Simulation summary

LaSO (110) (Cmce, no. 64), slab thickness = 5.4 Å / GGA-PBEsol / surface energy: 0.96 J/m²
Ca2PI (R-3m) / GGA-PBE / formation energy: -1.48 eV per atom
Zr$_2$SSe$_2$Te (Pm, no. 6) / DFT-LDA / computed band gap: 0.00 eV
Al$_5$Mo (R-3c, no. 167), Cr substitutional on Mo, sublattice concentration 1/8 / GGA-PBEsol (remark: doubtful: it includes the strain energy of another functional's geometry) / substitution energy: 0.92 eV
SrAg4AsSb (R3m), Si substituting for As, 1 in 4 / GGA-PBEsol / density of states within about 0.4 eV of the Fermi level: 0.197 states/eV per atom
MoTiSi$_4$ (001) (P2/c, no. 13), slab thickness = 11.8 Å / GGA-PBE / density of states within about 0.2 eV of the Fermi level: 0.472 states/eV per atom
ZnMgO$_2$ (Pmn2$_1$, no. 31) / GGA-PBE / volume: 12.3 Å³ per atom
AlInO$_3$ (11-20) (R3c, no. 161), slab thickness = 10.3 Å / HSE06@PBE / ionization energy: 7.85 eV
Sn$_3$SSe$_2$ (P-3m1, no. 164), neutral S vacancy defect, calculated in a cell of 24 atoms / rev-vdW-DF2 / computed gap between filled and empty levels: 0.000 eV
Al$_2$GaIn$_3$Sb$_6$ (P3m1, no. 156), neutral In vacancy defect (site 1 of 3), 36 atoms per supercell, pure elements as reference / GGA-PBEsol (remark: doubtful) / formation energy: 1.83 eV
Ca6As3Br2Cl (P31m) / PET-OMat-S (machine-learned potential) / volume: 31.7 Å³ per atom
YHg (Pm-3m), neutral Y vacancy, 32-atom cell / r2SCAN meta-GGA / mean outward shift of the defect site's first shell of neighbours: 0.063 Å / largest shift of a host atom: 0.184 Å
hexagonal nickel monoselenide / r2SCAN meta-GGA / lattice constant a: 3.652 Å / lattice constant c: 5.262 Å / density: 7.522 g/cm³ / mean distance to the nearest neighbour: 2.485 Å / shortest distance between two atoms: 2.485 Å; vs lab value: a = 3.624, c = 5.288 Å (sederholmite (β), Ni deficient), density 7.2 g/cm³ (hexagonal, 298 K)
AlScBiLaO$_6$ (R3, no. 146) / MACE-MPA-0+D3(BJ) (machine-learned potential) / elastic constant C44: 79.72 GPa / highest zone-centre vibration of the computed cell: 698.6 cm⁻¹ / energy of mixing from Bi2ScAlO6 and La2ScAlO6 in the R3 structure: 9.499 meV/atom
YTaO4 (P21/c) / GGA-PBE / static dielectric constant: 34.1
NiCoFe, (100)-oriented film, film thickness ca. 12 Å, {0001} surface in the underlying hexagonal setting, Pt substitution at the outermost Co positions / r2SCAN meta-GGA / magnetic moment: 1.49 μB per atom
Al$_2$BP$_3$ (I-4m2, no. 119) / GGA-PBEsol / lattice constant a: 3.597 Å / lattice constant c: 16.05 Å / density: 2.522 g/cm³ / mean distance to the nearest neighbour: 2.203 Å / shortest distance between two atoms: 2.090 Å
GaTe, sheet / PBE+D3(BJ) / electron affinity: 3.73 eV
PtPd3Ni2Si3 (Amm2) / MACE-MPA-0 (machine-learned potential) / bulk modulus: 178 GPa
In$_2$Sc$_2$YN$_5$ (R-3m, no. 166), neutral Sc vacancy defect, calculated in a cell of 30 atoms / GGA-PBEsol (remark: doubtful: the moment doesn't fit the electron count, so bands are partly filled on this k-mesh) / computed widest gap near the Fermi level: 1.717 eV / computed gap between filled and empty levels: 0.000 eV
Cd$_2$SiGeAs$_4$ (I-4, no. 82), neutral As-on-Cd antisite (site 1 of 2), calculated in a cell of 32 atoms / r2SCAN meta-GGA / computed gap between filled and empty levels: 0.000 eV
TiTaO$_4$ (010) (Cmmm, no. 65), slab thickness = 13.6 Å / DFT-LDA / magnetic moment: 0.09 μB per atom
GaIn$_5$Se$_6$ (Cm, no. 8) / PBE+D3(BJ) / computed band gap: 0.36 eV
CuPt-ordered In2SbAs (R3m) / PET-OMAD-S (machine-learned potential) / volume: 31.4 Å³ per atom
CoAg3 (Pm-3m) / GGA-PBEsol (remark: doubtful) / density of states within about 0.4 eV of the Fermi level: 1.176 states/eV per atom / spin polarisation near the Fermi level: -77.14 %
diiron silicide (10-10) (P-3m1, no. 164), slab thickness = 10.2 Å / GGA-PBE / work function: 4.61 eV
NbTa$_2$Si$_6$ (001) (C222, no. 21), slab thickness = 19.8 Å / r²SCAN+rVV10 / work function: 4.26 eV
SnSiS2Se2 (C2) / GLLB-SC (remark: doubtful) / electron effective mass: 0.75 electron masses
NiPtGeSi (010) (P2$_1$/m, no. 11), slab thickness = 3.5 Å / GGA-PBEsol (remark: doubtful) / work function: 4.55 eV
L12 PdCu3 (Pm-3m) / DFT-LDA / density of states within about 0.2 eV of the Fermi level: 0.343 states/eV per atom / mean Fermi velocity: 6.606 10⁵ m/s
Li2Te, (111) film, about 11 Å thick, with Cu for the outermost Li / HSE03 / computed band gap: 1.84 eV
SnTiS$_4$ (110) (Imma, no. 74), slab thickness = 10.2 Å / HSE06 hybrid DFT / computed smallest direct gap: 1.694 eV